Simulation summary

## Sr₄As₂O, film with its surfaces parallel to the (100) planes, thickness t ≈ 7 Å (ordered-cell indices), Ca substitution at the outermost Sr sites
GGA-PBE results
electron work function: 3.12 eV

## RuO2 (space group P42/mnm), (001) surface, 6.2 Å film
r2SCAN+rVV10 results
electron work function: 4.60 eV
measured: RuO2 (tetragonal, P42/mnm): work function 5.2 eV

## InBi (space group P4/nmm), (100) surface, 4.9 Å film
GGA-PBEsol results
remark: doubtful
electron work function: 4.09 eV

## HfMoAs₄(010) slab (space group Cm, #8), film thickness 10.1 Å
GGA-PBE results
electron work function: 4.42 eV

## Ru(0001) slab, film thickness 4.2 Å
AM05 results
electron work function: 5.01 eV
measured: work function 5.52 eV (single crystal, (0001) face, photoemission)

## Cr₂In(101) slab (space group I4/mmm, #139), film thickness 8.6 Å
r²SCAN results
electron work function: 3.67 eV

## RuCuAg (space group I4mm), (100) surface, 5.2 Å film
GGA-PBEsol results
electron work function: 4.60 eV

## SrHfRu₂Ge₂(100) slab (space group Pmn2₁, #31), film thickness 8.8 Å
GGA-PBE results
electron work function: 3.30 eV

## LaSb, film with its surfaces parallel to the (001) planes, approx. thickness 13 Å, Lu instead of the outermost La
LDA results
remark: doubtful
electron work function: 4.61 eV

## ordered Zr₀.₅Ti₀.₅Si(010) slab (space group Pmn2₁, #31), film thickness 6.8 Å
GGA-PBE results
electron work function: 2.70 eV

## Co₂Pd(112̄0) slab (space group P3̄m1, #164), film thickness 5.3 Å
GGA-PBE results
electron work function: 4.45 eV

## MnCo(110) slab (space group Pm3̄m, #221), film thickness 4.0 Å
r²SCAN results
remark: doubtful
electron work function: 4.34 eV

## CaCdPb(101̄0) slab (space group P6̄2m, #189), film thickness 6.7 Å
GGA-PBEsol results
electron work function: 3.37 eV

## B2 TiZn(110) slab (space group Pm3̄m, #221), film thickness 8.8 Å
optB88-vdW results
electron work function: 4.66 eV

## WMo₂(0001) slab (space group P3̄m1, #164), film thickness 8.2 Å
r²SCAN results
electron work function: 4.13 eV

## PdGa₂Al₂Ge(112̄0) slab (space group R3m, #160), film thickness 8.6 Å
GGA-PBEsol results
electron work function: 4.49 eV

## MgScPtSi(101̄0) slab (space group P6₃mc, #186), film thickness 7.5 Å
PW91 results
electron work function: 3.30 eV

## Heusler LuCu₂In(110) slab (space group Fm3̄m, #225), film thickness 9.3 Å
PBE+D3 results
electron work function: 3.89 eV

## PtPdGeSi(010) slab (space group P2₁/m, #11), film thickness 5.4 Å
r²SCAN results
electron work function: 4.72 eV

## CeCu₂Ge₂(100) slab (space group I4/mmm, #139), film thickness 8.2 Å
GGA-PBEsol results
electron work function: 4.01 eV

## SnSb2Se2Te2 (space group R3m), sheet, 2 layers
rev-vdW-DF2 results
remark: doubtful
electron work function: 4.29 eV

## AgCl, (001) film, about 11 Å thick, with Au for the outermost Ag
r2SCAN+D4 results
electron work function: 5.29 eV

## ordered Ta₀.₅Nb₀.₅C(112̄0) slab (space group P6̄m2, #187), film thickness 7.4 Å
GGA-PBE results
electron work function: 4.11 eV

## Ag(101̄1) slab (space group R3̄m, #166), film thickness 4.9 Å
LDA results
electron work function: 5.04 eV
measured: Ag (fcc, Fm-3m): work function 4.26 eV